Simulation summary

At the revTPSS level, LaAu$_2$Ga$_2$ (#139) shows a D(E) averaged from about 0.2 eV below to about 0.2 eV above E$_F$ of 0.534 states/eV per atom.

According to r2SCAN meta-GGA, Sn$_2$GeSi$_6$C (#8) has a formation energy of 0.3 eV/atom.

At the DFT (PBEsol) level, CdIn2SiO6 (R-3) shows a formation energy of -1.8 eV/atom.

At the r2SCAN meta-GGA level, GaAl$_2$As$_3$ (#20) shows a mass per unit volume of 4.223 g cm⁻³, an average nearest-neighbour interatomic distance of 2.456 Å, an a of 5.672 Å, a b-axis lattice constant of 17.02 Å, a c-axis lattice parameter of 5.676 Å and a mean distance between the arsenic site and the 4 closest atoms of 2.457 Å.

According to DFT (PBEsol), AuP (#74) has an a of 3.247 Å, a b-axis lattice constant of 9.019 Å, a mass per unit volume of 9.493 g cm⁻³ and an average nearest-neighbour interatomic distance of 2.267 Å.

According to PET-OMAD-S (machine-learned potential), sodium bismuth disulfide (NaBiS$_2$) (#160) (remark: without LO-TO splitting) has a highest phonon wavenumber at q = 0 (without LO–TO splitting) of 250 cm-1.

According to HSE06 hybrid DFT, InGa$_2$AlP$_4$ (#82) has a mass per unit volume of 3.887 g cm⁻³, an average nearest-neighbour interatomic distance of 2.390 Å, an a of 5.579 Å, a c-axis lattice parameter of 11.12 Å and a mean distance between the phosphorus site and the 4 closest atoms of 2.415 Å.

At the M06-2X level, Cd$_5$HgSe$_4$Te$_2$ (#156) (+1.5% uniaxial strain along [11-20]) shows a calculated lowest direct band-gap energy E$_{dir}$ of 2.929 eV.

According to DFT (PBEsol), LiLuNiSn (F-43m) (-2% biaxial strain in the (001) plane) has an E$_{strain}$ of 8.070 meV atom⁻¹ and a mean biaxial stress (tension positive) of -3.946 GPa.

At the DFT (PBEsol) level, Na$_2$CdSiSeTe$_3$ (#8) (remark: doubtful) shows a harmonic mean of the directional hole effective masses of 0.668 mₑ.

At the DFT (PBEsol) level, CsLaTe$_2$ (#160) (-1.2% uniaxial strain along [11-20]) shows an E$_{strain}$ of 0.702 meV atom⁻¹ and a uniaxial stress (tension positive) of -0.385 GPa.

According to DFT (PBEsol), SrZn$_3$O$_4$ (#221) has a Poisson's ratio (Hill) of 0.288, a speed of sound (longitudinal, polycrystalline) of 6.182 km s⁻¹, a shear sound speed (polycrystalline) of 3.375 km s⁻¹ and an elastic-constant Debye temperature T$_D$ of 493.0 K.

According to M05, Sr$_2$BN$_2$Cl (#166) (on the lattice of Sr2BN2Br) has a calculated lowest direct band-gap energy E$_{dir}$ of 5.128 eV.

According to GFN1-xTB (tight binding), Ge5C (P-6m2) has a calculated bandgap energy of 0.0 eV.

At the HSE06 hybrid DFT level, Ca$_2$Pb$_3$O$_8$ (#12) (at 10 GPa) shows a calculated lowest direct band-gap energy E$_{dir}$ of 2.970 eV.

At the rMS-RPBEl level, Zr3Rh2AuAl3 (P-62m) shows an average volume per atom of 18 Å^3/atom.